First-principles data

OFR2 run on TiRuNi3Al3 in Amm2 (remark: doubtful: it includes the strain energy of another functional's geometry) finished: formation energy per atom = -0.65 eV/atom